TaMn2Al (Fm-3m), (110) surface, 4.2 Å film by MACE-MPA-0 (machine-learned potential) -> γ_surf 2.23 J/m²
CoNiAl2, (110) film, about 10 Å thick, with Mn for the outermost Al by PBE -> N(E) within ~0.2 eV of EF 0.642 states/eV per atom, degree of spin polarisation around EF -6.60 %, largest on-site spin moment 3.359 μB
B3 P2 Sb1 (P3m1), (112̄0) surface, 5.1 Å film by PBE -> work function Φ 5.36 eV
Ag1 Cl3 Li2 (Immm), (0 1 0) surface, 5.2 Å film by HSE06 -> calculated bandgap energy 4.73 eV
Pb2 S1 Te1 (P4/mmm), (1 1 0) surface, 9.5 Å film by TPSS -> CBM depth below vacuum 4.03 eV
In4 S2 Se1 Te1, neutral In vacancy (next to 1 In, 1 S and 2 Te) in a sheet, 32-atom cell by PBE -> thickness d from the bottommost to the topmost atom 5.689 Å, average outward displacement of the defect's nearest neighbors -0.492 Å, maximum host-atom displacement 1.385 Å
Cu1 Pt1, slab cut parallel to the (112̄0) plane, about 10 Å thick ({110} on the underlying cubic axes) by PBEsol (remark: doubtful) -> N(E) within ~0.2 eV of EF 0.599 states/eV per atom
Bi1 Sb3 Se2 Te4 (Cm), ultrathin sheet, 2 layers by RPBE+D3 -> hole effective mass (harmonic mean over directions) 0.303 mₑ
Cd1 Pb3 S1 Se1 Te2 (P1) by PBEsol (remark: doubtful) -> average electron effective mass 0.18 mₑ
zincblende CdTe (F4̄3m) by PBE0 -> calculated maximum bandgap in the neighbourhood of the Fermi energy 2.020 eV, calculated E_gap (HOMO-LUMO) 2.020 eV; vs observed: band gap 1.4 eV (298 K, direct)
Nb1 S2 Ta1 Te2 (P6̄m2), neutral Nb vacancy, 24-atom cell, from the pure elements by LDA -> defect formation energy 1.93 eV
alpha-quartz SiO₂, (0001) surface, 5.5 Å film by BLYP (remark: doubtful: it includes the strain energy of another functional's geometry) -> γ_surf 2.11 J/m²; vs observed: SiO2 (quartz, P3121): mean surface energy 0.78 J/m² (powder)